rev-vdW-DF2 gives CoH(PF3)4 adsorbed on the (100) face of CoSi terminated by both cobalt and silicon and already bearing 14.1 silicon adatoms per square nanometer (1.56 nm² of surface per periodic cell) a longest Co-P bond length within the adsorbate of 2.08 Å, a longest F-P bond length within the adsorbate of 1.58 Å and a Co-H bond length within the adsorbate of 1.52 Å.